ωB97M-V/SMD//B3LYP-D4 run on TS-4 in the aqueous H3PO4 etching of AlAs, modelled as Al-As bond cleavage in the Al(OH)2(H2O)-AsH2 cluster, 3 further explicit waters, etchant at 1 mol/L, a path on which the metal first binds the new group; at this point: Al-As breaks finished: Al-As Wiberg bond order (bond to the leaving group) = 0.16, IAO partial charge of the central Al = 1.54 e, leaving As atom charge (IAO) = 0.16 e
ωB97M-V/SMD//B3LYP-D4 run on transition state 2 of the aqueous-phase Al(OH)2(H2O)-AsH2 + HCl reaction (Al–As scission, cluster model of AlAs), 3 further explicit waters, etchant at 1 mol/L, its parts already together, direct path with no adduct; at this point: Al-Cl forms and Al-As breaks finished: Al-As Wiberg bond order (bond to the leaving group) = 0.40, IAO partial charge of the central Al = 1.32 e, leaving As atom charge (IAO) = 0.26 e, forming-bond Al–Cl Wiberg index = 0.28
ωB97M-V/SMD//B3LYP-D4 run on the third transition state in the aqueous oxidation of the Al-As bond of Al(OH)2(H2O)-AsH2 (a cluster model of AlAs) by H2O2, 3 further explicit waters, etchant at 1 mol/L, multistep oxidation; at this point: As-O forms, Al-As breaks, O-O breaks and H transfer finished: Al-As Wiberg bond order (bond to the leaving group) = 0.58, IAO partial charge of the central Al = 1.33 e, leaving As atom charge (IAO) = -0.31 e